DFT results

Task: estimate the r2SCAN meta-GGA result for W in an interstitial position (W<sub>i</sub>) in hexagonal La<sub>2</sub>O<sub>3</sub> in P-3m1, No. 164 (remark: the spin is unsure; a lower state may be missing).
Answer: W site-projected magnetic moment inside the PAW augmentation sphere, defect charge +1 0.74 Bohr magnetons

Q: What does r2SCAN meta-GGA give for W on Y's site in cubic Y2O3 in Ia-3 (on the 8a site with 6 O neighbours at a mean 2.28 Å) (remark: the spin is unsure)?
A: The W site-projected magnetic moment inside the PAW augmentation sphere, defect charge +1 is 1.68 Bohr magnetons, the W site-projected magnetic moment inside the PAW augmentation sphere, defect charge 0 is 2.48 Bohr magnetons and the W site-projected magnetic moment inside the PAW augmentation sphere, defect charge -1 is 2.13 Bohr magnetons.

Q: What does r2SCAN meta-GGA give for a W atom occupying a Hf lattice site (WHf) in ordered Hf<sub>0.5</sub>Zr<sub>0.5</sub>O<sub>2</sub> in P-1, No. 2 (atomically ordered alloy) (remark: the spin is unsure)?
A: The W site-projected magnetic moment inside the PAW augmentation sphere, defect charge 0 is 1.64 Bohr magnetons and the W site-projected magnetic moment inside the PAW augmentation sphere, defect charge -1 is 0.94 Bohr magnetons.